At the PBE level, CsPdF3 (P63/mmc) shows a net spin moment of 0.0 μ_B/atom.
According to r2SCAN+D4, LiYBr (R-3m) has a theoretical density of 3.64 g/cc, a formation energy ΔEcp relative to the most competing phases of 200 meV/atom and an electronic density of states at the Fermi level N(EF) of 0.76 per eV per atom.
At the the free ion's multiplets level, YbSBr (Pmmn) shows a 300 K effective moment of the f-block ion in the free-ion limit of 4.5 Bohr magnetons.
At the r2SCAN+rVV10 level, Mg5As2Te2 (P-3m1) shows a theoretical density of 4.18 g/cc, a formation energy ΔEcp relative to the most competing phases of 22 meV/atom and a cohesion energy of 3.11 eV per atom.
At the r2SCAN level, Ho4OsAg3 (Im-3m) shows a cell volume per atom of 22 Å³ per atom.
At the r2SCAN level, RhSi (P4/mmm) shows a net spin moment of 0.0 μ_B/atom.
According to r2SCAN+U, K2Ag4Cr3O12 (C2/m) has a calculated Eg of 1.4 eV.
According to r2SCAN, ABW-type CsFeSiO4 has a highest magnetic moment on any atom of 3.70 Bohr magnetons, a magnetization of 0.00 T and a FM stabilisation energy against the most favourable competing order of -21 meV per magnetic atom.
At the PBE level, Cs2MnSnS4 (I-4) shows a formation energy of -0.9 eV per atom.
According to r2SCAN+rVV10, Hg3AsTe4Cl (P63mc) has a cell volume per atom of 32 Å³ per atom.
At the r2SCAN level, Na2Ag2ZnTe3 (P63mc) shows a calculated smallest direct gap of 0.14 eV.
At the r2SCAN+U level, MnSnO4 (I41md) shows a cell volume per atom of 11 Å³ per atom.
At the r2SCAN level, RbZnBi (P63/mmc) shows a cell volume per atom of 36 Å³ per atom.
According to HSE06, VSiO3 (R-3) has a calculated Eg of 4.7 eV.
According to PBEsol+DMFT at 600 K with a fixed double counting, RbCuCl3 (I4/mcm) (double counting: fixed, kelvin: 600) has a magnetic-ion PDOS normalized to the total DOS at the poorer DMFT gap edge (0 when the gap is absent or determined by a wide band) of 0.0 %.
According to r2SCAN, RbKHgBr4 (Cmcm) has a net spin moment of 0.0 μ_B/atom.
According to r2SCAN, ZnAl2SiP4 (Pc) has a net spin moment of 0.0 μ_B/atom.
At the r2SCAN+rVV10 level, VPSe3 (R-3) shows a highest magnetic moment on any atom of 2.33 Bohr magnetons, a magnetization of 0.00 T and a FM stabilisation energy against the most favourable competing order of -202 meV per magnetic atom.
At the r2SCAN+rVV10 level, Cs3LaBi2 (Ibam) shows a cell volume per atom of 54 Å³ per atom.
At the r2SCAN+U+rVV10 level, CoThI6 (R-3) shows a cell volume per atom of 39 Å³ per atom.
According to r2SCAN, LiZrIrSn (F-43m) (temperature: 300, doping: 20) has an inertial (conductivity) effective mass at 300 K with 10²⁰ electrons/cm³ of 2.05 m0, an n-type Fermi surface complexity factor Nv*K* at 10²⁰ cm⁻³ and 300 K of 5.3, a best-axis power factor S²σ at optimal electron doping at 300 K for a relaxation time of 10 fs of 41.8 μW/(cm K²), a hole m*_cond at p = 10²⁰ cm⁻³ and 300 K of 0.76 m0, a Nv*K* for holes (p = 10²⁰ cm⁻³, T = 300 K) of 8.9 and a p-type PF_max (best axis, 300 K, τ = 10 fs) of 34.5 μW/(cm K²).
According to r2SCAN, LuAgSn(10-12) surface (P63mc) has a surface energy per unit area of 1.2 J/m^2.
According to r2SCAN+rVV10, magnesite (MgCO3) has a theoretical density of 3.05 g/cc, a formation energy ΔEcp relative to the most competing phases of -178 meV/atom and a cohesion energy of 5.87 eV per atom. When it is measured, the density is 2.958 g/cm³ (magnesite) and the cohesive energy is 2707.7 kJ/mol (enthalpy of atomisation at 298 K).
At the r2SCAN+U level, CsKCoO3 (P21/m) shows a theoretical density of 3.85 g/cc and a formation energy ΔEcp relative to the most competing phases of 25 meV/atom.
According to PBEsol+DMFT at 600 K, paramagnetic, NbV2O6 (P-31m) (double counting: following, kelvin: 600) has a paramagnetic DMFT band gap of 0.0 eV, an effective mass enhancement from dynamical mean-field theory of 3.0, a linear specific-heat coefficient γ (DMFT, per f.u.) of 76.9 mJ/(mol K²), a largest long-lived local moment of the paramagnet along a single axis from dynamical mean-field theory of 1.2 Bohr magnetons and a largest DMFT instantaneous local moment m_inst along the spin quantisation axis of 1.79 Bohr magnetons.
According to r2SCAN, Ra2CdH6 (Fm-3m) has a formation energy of -0.3 eV per atom.
According to r2SCAN, KLiMnO2 (C2/m) has a formation energy of -1.8 eV per atom.
According to r2SCAN, HfWNi2Ir4 (Amm2) has a cell volume per atom of 14 Å³ per atom.
According to PBE, LiNbO3-type LiOsO3 (R3c) has a net spin moment of 0.0 μ_B/atom.
According to r2SCAN, Cu2Nb3S6 (Cm) has a cell volume per atom of 18 Å³ per atom.
According to r2SCAN+rVV10, SrHgF4 (I41/amd) has a formation energy of -3.0 eV per atom.
At the HSEsol level, NaTl3Te4 (I422) shows a calculated Eg of 0.8 eV.